Within r2SCAN, an O atom (neighbours Ga at 1.81 Å (which has 4 O), Zn at 1.91 Å (4 O), In at 2.13 Å (5 O); 2.66 Å from the defect) at interstitial H (charge -1; as H on metal; nearest metals In at 1.8 Å, Zn at 2.7 Å, Zn at 2.7 Å, Ga at 2.9 Å and Ga at 3.3 Å) in amorphous InGaZnO4 of low density (5.24 g/cm³) (remark: such values missed their lab check; a learned potential made the glass; usually not the lowest form at this charge) is found to have a nuclear quadrupole coupling constant C_Q of ¹⁷O of 4.68 MHz and an asymmetry η_Q of the quadrupole coupling tensor of 0.72.
Within r2SCAN+rVV10, phenylphosphonic acid adsorbed on amorphous SiO₂ with 4.1 OH/nm² (surface cell area 1.45 nm²) (remark: one patch of a glass that a learned potential made; the slab has a lower form) is found to have a μ_cell(after adsorption) − μ_cell(before adsorption), positive for the positive end outward of -0.03 e Å, a zero-point vibrational energy correction to E_ads of 0.08 eV and a harmonic entropy change of adsorption, ΔS_ads(250 °C, 1 bar) of -225 J/(mol K).
Within scalar-relativistic r2SCAN, the arsenic–barium neutral-atom pair in isolation (lowest-lying electronic state obtained) is found to have an E(HOMO) at a distance of 2.2 Å of -3.59 eV and an E(HOMO) at a distance of 2.4 Å of -3.54 eV.
The reaction HCl(g) → Cl(surface) + 1/2 H2(g) on NiSi(010) (Pnma, b < a and b < c) with 3.5 Cl atoms per nm² adsorbed on the clean surface (1.13 nm² supercell) was studied in RPBE//r2SCAN+rVV10 (remark: not checked against measurements; the starting surface has a lower form), where its integral reaction energy at this coverage, averaged from zero coverage equals -1.02 eV.
Within r2SCAN+rVV10//rev-vdW-DF2, AlHCl* → AlH* + Cl* on W(110) (remark: the same calculation in rev-vdW-DF2 missed its lab check) is found to have a reaction barrier measured from the adsorbed reactant of 0.60 eV.
Within PBEsol, the Σ25 (430)[001] symmetric tilt grain boundary in diamond-cubic Si (remark: not checked against measurements; may depend on the cell's size) is found to have a γ_GB of 0.576 J m⁻².
Within r2SCAN, a Zn atom (bonded to 4 O; 3.30 Å from the defect) at an O vacancy (charge +2; the missing O was bonded to 2 In and 2 Zn; nearest metals Zn at 2.3 Å, In at 2.6 Å, Zn at 2.8 Å, In at 2.8 Å and Ga at 3.1 Å) in amorphous phase of In-Ga-Zn-O with 5:1:3 cation stoichiometry (remark: not checked against measurements; a learned potential made the glass; includes a lasting rearrangement of the glass; without the cell's charged background, about 0.2 eV higher per unit of positive charge; with the core hole its sign may differ) is found to have an initial-state contribution to the Zn 1s binding energy shift from the average over Zn atoms in the defect-free film of 0.06 eV and an initial-state chemical shift of the Zn 1s XPS binding energy from the same atom's defect-free value of -0.59 eV.
Within RPBE//rev-vdW-DF2, Mo(PF₂)₂(PF₃) on the (110) surface of molybdenum (remark: the same calculation in rev-vdW-DF2 missed its lab check; a ligand is bound by another atom than usual; some starts fell apart, so it may be short-lived) is found to have an energy of formation from Mo(s), HF(g), PH₃(g) and H₂(g) of -4.79 eV.
Within LAK on r2SCAN geometries, a Ga atom (bonded to 5 O at 1.82 to 2.02 Å) in amorphous phase of In-Ga-Zn-O with 2:2:1 cation stoichiometry (pristine, quenched model 5) (remark: such values missed their lab check; a learned potential made the glass) is found to have a ⁷¹Ga C_Q of -9.2 MHz.
Within a mean-field microkinetic model on rev-vdW-DF2 (worse than guessing on published processes), the two-step Ru(C₆H₆)(1,3-CHD) → O₃ dosing sequence for thermal atomic layer deposition of Ru on the (0001) face of Ru (doses: 10 Pa for 2 s then 100 Pa for 10 s, with 5 s purges, chd: 1,3-cyclohexadiene) (remark: this model missed its lab check; depends on steps whose barriers are unknown; the model has no sink for the precursor's carbon, so any that stays limits growth; no sign that the precursor is stable; rests on which adsorbates are assumed to crowd each other; the precursor may go on decomposing, so the real window may end far lower; the film may be impure) is found to have a T_max of the ALD window (temperature scan from 50 to 400 °C) of 400 °C.
Within LC-ωPBE-D3(BJ)/SMD//B3LYP-D4, the breaking of the silicon–oxygen bond of SiF₃-OSiH₃, a cluster mimicking SiO₂, by the F⁻ anion with the NH₄⁺ cation in water (explicit solvation by 3 extra waters, 1 molar etchant in preassociated form, associative channel) (remark: this method missed its lab check) is found to have a Gibbs free energy barrier at 25 °C (largest rise from the reactants or any preceding minimum) of 35.2 kJ mol⁻¹ and a log₁₀(k_TST/s⁻¹) per bond (25 °C, [preassociated etchant] = 1 M) of 6.6.
wurtzite AlN co-doped with Zn (16.7% of cation sites) and Hf (16.7% of cation sites) ((0001) film, biaxial strain ε = -2%, one Al₃₂Zn₈Hf₈N₄₈ quasirandom cell, no domain walls) was studied in r2SCAN+rVV10, where its clamped-ion piezoelectric stress constant e33 equals -0.71 C/m², its e33, ionic part equals 2.34 C/m² and its elastic stiffness coefficient C33, clamped-ion contribution equals 450 GPa.